Calculated properties

r2SCAN+SOC gives a neutral zinc vacancy (site 1 of 3) in Pt₂Cu₃Zn₃ (space group Pmmm, No. 47) (32-atom supercell) a near-Fermi-level density of states (DOS, window half-width ≈ 0.4 eV) of 0.263 states/eV per atom.
HSE06 gives calcium replacing magnesium (next to 12 Mg) in Mg₇Au (space group Fm3̄m, No. 225) (1 of 56 replaced) (remark: doubtful) a near-Fermi-level density of states (DOS, window half-width ≈ 0.4 eV) of 0.432 states/eV per atom.
r2SCAN-L predicts that FeCoPd₂P₂ (space group P4̄m2, No. 115) has a near-Fermi-level density of states (DOS, window half-width ≈ 0.4 eV) of 0.597 states/eV per atom.
r2SCAN+SOC predicts that W substituting for Nb in Nb2Pd9Bi (space group P4/mmm) (1 in 4) has a near-Fermi-level density of states (DOS, window half-width ≈ 0.4 eV) of 0.741 states/eV per atom.
PBEsol gives a neutral O vacancy (next to 1 Fe and 1 Ta) in Pb2FeTaO6 (space group Amm2) (30-atom cell) (remark: not the ground state) a near-Fermi-level density of states (DOS, window half-width ≈ 0.4 eV) of 0.234 states/eV per atom, a DOS spin polarization near E_F of -77.49 %, a total magnetic moment per cell of 10.92 μB and a highest spin moment of any atom of 3.481 μB.
PBEsol gives chlorine replacing selenium in In₂GaTe₂Se (space group C2, No. 5) (1 of 5 replaced) a near-Fermi-level density of states (DOS, window half-width ≈ 0.4 eV) of 0.401 states/eV per atom.
PBEsol gives ruthenium replacing cobalt (site 3 of 4) in Rh₃Co₄ (space group R3m, No. 160) (6.25% Ru doping) a near-Fermi-level density of states (DOS, window half-width ≈ 0.4 eV) of 1.379 states/eV per atom, a DOS spin polarization near E_F of -17.87 %, a total magnetic moment per cell of 27.58 μB and a highest spin moment of any atom of 1.880 μB.
WC gives Au2CuSnTe4 (space group I-42m) a near-Fermi-level density of states (DOS, window half-width ≈ 0.4 eV) of 0.412 states/eV per atom.
PBEsol gives Ge substituting for Ni in CuAl2-type Ta2Ni (space group I4/mcm) (12.5% Ge) a near-Fermi-level density of states (DOS, window half-width ≈ 0.4 eV) of 0.871 states/eV per atom.
LDA predicts that a neutral Nb vacancy (site 2 of 3) in Nb10Ge7 (space group P-31m) (34-atom cell) has a near-Fermi-level density of states (DOS, window half-width ≈ 0.4 eV) of 0.567 states/eV per atom.
LAK gives YFe₂SiP (space group I4mm, No. 107) a near-Fermi-level density of states (DOS, window half-width ≈ 0.4 eV) of 0.563 states/eV per atom.
r2SCAN gives Fe₂ZnGa (space group P4/mmm, No. 123) a near-Fermi-level density of states (DOS, window half-width ≈ 0.4 eV) of 0.520 states/eV per atom, a DOS spin polarization near E_F of -35.11 % and a highest spin moment of any atom of 2.734 μB.
r2SCAN predicts that a neutral indium vacancy (site 1 of 2) in ordered In₀.₇₅Ga₀.₂₅Te (space group Cmmm, No. 65) (32-atom supercell) has a near-Fermi-level density of states (DOS, window half-width ≈ 0.4 eV) of 0.365 states/eV per atom.
PBEsol gives Y substituting for La (12-fold site) in MgLaSn2 (space group I-42m) (1 in 8) a near-Fermi-level density of states (DOS, window half-width ≈ 0.4 eV) of 0.325 states/eV per atom.
HSE06 gives F substituting for B in AlB2 (space group P6/mmm) (1 in 36) a near-Fermi-level density of states (DOS, window half-width ≈ 0.4 eV) of 0.099 states/eV per atom.
GFN1-xTB (tight binding) predicts that phosphorus replacing sulfur in Nb₅S₄ (space group I4/m, No. 87) (1 of 12 replaced) has a near-Fermi-level density of states (DOS, window half-width ≈ 0.4 eV) of 1.312 states/eV per atom.
MN15-L predicts that tin replacing aluminum in Nb₂Cr₃Al (space group R3̄m, No. 166) (1 of 4 replaced) has a near-Fermi-level density of states (DOS, window half-width ≈ 0.4 eV) of 0.605 states/eV per atom.
HSE06 gives MnPd₆Bi (space group P4/mmm, No. 123) a near-Fermi-level density of states (DOS, window half-width ≈ 0.4 eV) of 0.418 states/eV per atom, a DOS spin polarization near E_F of -8.56 % and a highest spin moment of any atom of 4.498 μB.
HSE06 predicts that Mg substituting for Cu in CaCu2O3 (space group Pmmn) (1 in 16) has a near-Fermi-level density of states (DOS, window half-width ≈ 0.4 eV) of 0.209 states/eV per atom.
r2SCAN+SOC predicts that RhZn₂Ga (space group P4/mmm, No. 123) has a near-Fermi-level density of states (DOS, window half-width ≈ 0.4 eV) of 0.375 states/eV per atom.
r2SCAN predicts that ScPt₆Al (space group P4/mmm, No. 123) has a near-Fermi-level density of states (DOS, window half-width ≈ 0.4 eV) of 0.540 states/eV per atom.
r2SCAN+D3(BJ)-ATM gives a neutral titanium antisite on the phosphorus site in TiPt₅P (space group P4/mmm, No. 123) (28-atom supercell) a near-Fermi-level density of states (DOS, window half-width ≈ 0.4 eV) of 0.521 states/eV per atom.
BEEF-vdW predicts that Ni substituting for Zn (site 4 of 5) in Sr2CuZn7 (space group C222) (1 in 21) has a near-Fermi-level density of states (DOS, window half-width ≈ 0.4 eV) of 0.521 states/eV per atom.
r2SCAN gives germanium replacing aluminum (site 2 of 3) in In₃Al₃P₅Sb (space group P3m1, No. 156) (1 of 12 replaced) a near-Fermi-level density of states (DOS, window half-width ≈ 0.4 eV) of 0.079 states/eV per atom.
PBEsol predicts that CuCoAs (space group P4/nmm, No. 129) has a near-Fermi-level density of states (DOS, window half-width ≈ 0.4 eV) of 0.680 states/eV per atom, a DOS spin polarization near E_F of 4.47 % and a highest spin moment of any atom of 0.131 μB.
r2SCAN+rVV10 gives Pd₃In₂S₂ (space group R3̄m, No. 166) a near-Fermi-level density of states (DOS, window half-width ≈ 0.4 eV) of 0.406 states/eV per atom.
PBEsol predicts that LaPd₂F₈ (space group C2/m, No. 12) (remark: doubtful: a missing or small moment may come from starting with too little spin, or none) has a near-Fermi-level density of states (DOS, window half-width ≈ 0.4 eV) of 0.230 states/eV per atom.
TASK predicts that a neutral W vacancy in ZrV4W (space group F-43m) (24-atom cell) has a near-Fermi-level density of states (DOS, window half-width ≈ 0.4 eV) of 1.079 states/eV per atom.
HSE06 gives Hf₃TaRu₂ (space group P4/mmm, No. 123) a near-Fermi-level density of states (DOS, window half-width ≈ 0.4 eV) of 0.494 states/eV per atom.
PBEsol gives SrAgSi (space group I4̄m2, No. 119) a near-Fermi-level density of states (DOS, window half-width ≈ 0.4 eV) of 0.543 states/eV per atom.
PBEsol predicts that Au9In3BiSb2 (space group R3) has a near-Fermi-level density of states (DOS, window half-width ≈ 0.4 eV) of 0.339 states/eV per atom.
LDA predicts that germanium replacing indium in L12 Pt₃In (1 of 8 replaced) has a near-Fermi-level density of states (DOS, window half-width ≈ 0.4 eV) of 0.676 states/eV per atom.